r²SCAN+rVV10 run on NbS4I [C2/c, No. 15] finished: interband ε2 at 0.5 eV = 9.0, interband ε2 at 0.75 eV = 1.6, interband ε2 at 1 eV = 0.64, interband ε2 at 1.25 eV = 0.93, interband ε2 at 1.5 eV = 1.1, interband ε2 at 2 eV = 1.5
DFT-r2SCAN run on VMn2Al3 [P4mm] finished: interband ε2 at 3 eV = 18, interband ε2 at 5 eV = 11
DFT-r2SCAN run on Sc3Au2In3 [P-62m, No. 189] finished: interband ε2 at 3 eV = 14, interband ε2 at 5 eV = 7.2
DFT-r2SCAN run on Pt5Cu3 [Cmmm, No. 65] finished: interband ε2 at 3 eV = 11, interband ε2 at 5 eV = 4.7
DFT-r2SCAN run on MgPd2Ga2 [C2/c, No. 15] finished: interband ε2 at 3 eV = 10, interband ε2 at 5 eV = 6.6
DFT-r2SCAN run on ordered Ba0.5Sr0.5In [Pmm2, No. 25] finished: interband ε2 at 3 eV = 8.7, interband ε2 at 5 eV = 3.3
DFT-r2SCAN run on Ti4MnIr3 [I4/mmm, No. 139] finished: interband ε2 at 3 eV = 21, interband ε2 at 5 eV = 15
DFT-r2SCAN run on TaNb2Ga2 [P4/mbm, No. 127] finished: interband ε2 at 0.5 eV = 43, interband ε2 at 0.75 eV = 38, interband ε2 at 1 eV = 28, interband ε2 at 1.25 eV = 27, interband ε2 at 1.5 eV = 25, interband ε2 at 2 eV = 19
DFT-r2SCAN run on SrMg2Au [Cmcm, No. 63] finished: interband ε2 at 0.5 eV = 82, interband ε2 at 0.75 eV = 42, interband ε2 at 1 eV = 29, interband ε2 at 1.25 eV = 19, interband ε2 at 1.5 eV = 16, interband ε2 at 2 eV = 12
DFT-r2SCAN run on Ti3Zn [Pm-3m, No. 221] finished: interband ε2 at 3 eV = 17, interband ε2 at 5 eV = 6.7
DFT-r2SCAN run on Ca3Mg7Sn4 [C2/m, No. 12] finished: interband ε2 at 0.5 eV = 26, interband ε2 at 0.75 eV = 28, interband ε2 at 1 eV = 21, interband ε2 at 1.25 eV = 24, interband ε2 at 1.5 eV = 26, interband ε2 at 2 eV = 25
r²SCAN+rVV10 run on CaYRh [I4mm, No. 107] finished: interband ε2 at 3 eV = 7.3, interband ε2 at 5 eV = 6.3